Task: estimate the DFT (PBEsol) result for a (100)-oriented surface of MgAc2O4 (space group I4/mmm, tetragonal) (film thickness 5.9 Å).
Answer: electron affinity 2.03 eV

Q: What does DFT-LDA give for a (001)-oriented surface of BiAlO3 (space group Pcca, orthorhombic) (film thickness 4.9 Å)?
A: The electron affinity is 2.96 eV.

Task: estimate the BEEF-vdW result for a (010)-oriented surface of ordered CdS0.6Se0.2Te0.2 (space group Imm2, orthorhombic) (film thickness 4.3 Å).
Answer: electron affinity 4.00 eV

Task: estimate the TASK result for the (100) surface of Mg2SnSiP4 (space group I-4) (14.5 Å film).
Answer: electron affinity 3.32 eV

Task: estimate the r2SCAN meta-GGA result for the (010) surface of ScBi3O6 (space group P21/c) (9.2 Å film).
Answer: electron affinity 2.96 eV

Q: What does HISS+SOC give for an isolated sheet of AsSe2 (space group C2/m, monoclinic) (2-layer slab) (remark: doubtful)?
A: The electron affinity is 3.90 eV.

Task: estimate the DFT (PBEsol) result for a (001)-oriented surface of BaCuAs (space group P2_13, cubic) (film thickness 13.2 Å).
Answer: electron affinity 2.21 eV

Task: estimate the PBEsol+D3 result for a (010)-oriented surface of SrTeO4 (space group P2/c, monoclinic) (film thickness 18.1 Å).
Answer: electron affinity 3.49 eV

Task: estimate the r2SCAN meta-GGA result for an isolated sheet of SiP.
Answer: electron affinity 4.50 eV

Task: estimate the HSE06 hybrid DFT result for the (110) surface of zinc-blende BePo (space group F-43m) (6.2 Å film).
Answer: electron affinity 3.81 eV

Task: estimate the DFT (PBEsol) result for a (11-20)-oriented surface of RaO (space group P6_3/mmc, hexagonal) (film thickness 15.5 Å).
Answer: electron affinity 1.02 eV

Q: What does HLE17 give for a (001)-oriented surface of KCl2 (space group C2/m, monoclinic) (film thickness 8.8 Å)?
A: The electron affinity is 5.73 eV.

Q: What does WC give for a (010)-oriented surface of CsNa2F3 (space group Immm, orthorhombic) (film thickness 6.9 Å)?
A: The electron affinity is 1.09 eV.

Q: What does r2SCAN meta-GGA give for a (100)-oriented surface of ordered AgTe0.5S0.5 (space group Cmc2_1, orthorhombic) (film thickness 6.7 Å)?
A: The electron affinity is 4.03 eV.

Task: estimate the DFT-LDA result for a (010)-oriented surface of ordered Ga0.2Al0.8As0.4Sb0.6 (space group Cm, monoclinic) (film thickness 6.3 Å).
Answer: electron affinity 4.90 eV

Q: What does HSE06 hybrid DFT give for a (100)-oriented surface of Fr2Na3Br5 (space group C2/m, monoclinic) (film thickness 13.2 Å)?
A: The electron affinity is 1.56 eV.

In experiments on Y2O3 (Ia-3), the electron affinity is 1.84 eV.
Q: What does r2SCAN meta-GGA give for a (001)-oriented surface of monoclinic Y2O3 (film thickness 5.6 Å)?
A: The electron affinity is 1.47 eV.

Q: What does DFT (PBEsol) give for a (001) film of Lu2ZrO5 (about 11 Å thick (on the ordered crystal's own axes), with Y for the outermost Lu)?
A: The electron affinity is 1.22 eV.

Task: estimate the HSE06 hybrid DFT result for the (100) surface of Ga5N2P3 (space group Imm2) (5.4 Å film).
Answer: electron affinity 4.21 eV

Q: What does HISS give for a (100)-oriented surface of KCO2H (space group Cmcm, orthorhombic) (film thickness 5.8 Å)?
A: The electron affinity is 1.32 eV.

Task: estimate the DFT (PBEsol) result for a (010)-oriented surface of Y2S3 (space group Pnma, orthorhombic) (film thickness 5.7 Å).
Answer: electron affinity 3.83 eV

Q: What does r2SCAN meta-GGA give for the (11-20) surface of Cd3Hg2Se5 (space group R3m) (6.5 Å film)?
A: The electron affinity is 4.28 eV.

Task: estimate the HISS result for a (100)-oriented surface of MgZn2Te3 (space group I-4m2, tetragonal) (film thickness 4.4 Å).
Answer: electron affinity 2.83 eV

Task: estimate the r2SCAN meta-GGA result for a (010)-oriented surface of La2ZnPtO6 (space group P2_1/c, monoclinic) (film thickness 11.4 Å).
Answer: electron affinity 4.56 eV